Simulation summary

crystal & space group & case & functional & remark & minimum distance from Cs to its nearest neighbors [Å] & longest Cs–X distance (X = first-shell neighbor) [Å] & mean strain normal to the load axis [%] \\
\hline
cesium hexafluoroosmate(V) & R$\bar{3}$ & +1.5% uniaxial strain along [1-100] & HSE06 & doubtful: two programs disagree under PBEsol & 3.192 & 3.385 & -0.255 \\